{"formula": "CoAs2O6", "sg": "P-31m, #162", "xc": "optPBE-vdW", "energy of formation [eV/atom]": -1.2}
{"formula": "Nb3Fe2Ni", "sg": "I4/mmm, #139", "xc": "r2SCAN", "remark": "doubtful", "energy of formation [eV/atom]": 0.0}
{"formula": "KIrO2", "sg": "P-3m1, #164", "xc": "GAM", "energy of formation [eV/atom]": -0.6}
{"formula": "Sr2CuAuO4", "sg": "C2/m, #12", "xc": "LDA", "energy of formation [eV/atom]": -2.0}
{"formula": "TiMn2Al", "sg": "P4/mmm, #123", "xc": "RPA@PBEsol", "remark": "doubtful: it includes the strain energy of another functional's geometry", "energy of formation [eV/atom]": -0.3}
{"formula": "Ba2Lu2O5", "sg": "P4/mmm, #123", "xc": "r2SCAN", "energy of formation [eV/atom]": -3.3}
{"formula": "SnPb3O6", "sg": "R3, #146", "xc": "HSE06", "remark": "doubtful: it includes the strain energy of another functional's geometry", "energy of formation [eV/atom]": -1.2}
{"formula": "RbZrBr3", "sg": "P63/mmc, #194", "xc": "r2SCAN", "energy of formation [eV/atom]": -1.7}
{"formula": "Au4Ag3", "sg": "Immm, #71", "xc": "SevenNet-l3i5 (machine-learned potential)", "energy of formation [eV/atom]": -0.1}
{"formula": "ordered MgS0.5Te0.5", "sg": "R3m, #160", "xc": "SevenNet-l3i5 (machine-learned potential)", "energy of formation [eV/atom]": -1.1}
{"formula": "Pd7Ge", "sg": "Fm-3m", "xc": "optPBE-vdW", "energy of formation [eV/atom]": -0.2}
{"formula": "CdSnSeTe", "sg": "Amm2", "xc": "MACE-MPA-0 (machine-learned potential)", "remark": "doubtful: it includes the strain energy of another functional's geometry", "energy of formation [eV/atom]": -0.3}
{"formula": "Au3Sn", "sg": "Fm-3m, #225", "xc": "PET-MAD-S 1.6 (machine-learned potential)", "energy of formation [eV/atom]": 0.1}
{"formula": "Na2AlGaSSe3", "sg": "P1", "xc": "HSE06", "energy of formation [eV/atom]": -1.1}
{"formula": "Nb2CoSi3", "sg": "Cmmm, #65", "xc": "r2SCAN", "energy of formation [eV/atom]": -0.3}
{"formula": "Ba2MoAgO6", "sg": "C2/m, #12", "xc": "SCAN", "remark": "doubtful: it includes the strain energy of another functional's geometry", "energy of formation [eV/atom]": -2.3}